1. Zn0.5Cd0.5S/Ge on Ge(110): HSE06 + spin-orbit coupling valence band offset of Zn0.5Cd0.5S with respect to Ge -2.036 eV, calculated bandgap of Zn0.5Cd0.5S 2.544 eV, calculated bandgap of Ge 0.716 eV
2. P0.6Hf0.4O1.67N0.42/GaN interface: r2SCAN with hybrid band edges (remark: a learned potential made the glass; this method failed a lab check: barrier for electrons) conduction band offset of P0.6Hf0.4O1.67N0.42 with respect to GaN 2.998 eV